Computed values

hexagonal LaCu<sub>2</sub> (10-11)/orthorhombic AlGaN<sub>2</sub> (010) [wurtzite (10-10)] stack by r²SCAN+rVV10 → shortest distance across 2.31 Å, interface dipole -1.79 eV
B2 NdZn (110)/hexagonal GaN (11-20) stack by r²SCAN+rVV10 → shortest distance across 2.08 Å, interface dipole -1.08 eV